Calculated properties

| crystal | space group | functional | result |
|---|---|---|---|
| ZrFe5Si3 | P63/m | DFT (r2SCAN) | elastic shear modulus 66 GPa; Young's modulus (Y) 172 GPa |
| ilmenite-type lithium metaarsenate | - | AFQMC on cohesion (against r²SCAN) | AFQMC correction to the cohesive energy 0.06 eV per atom |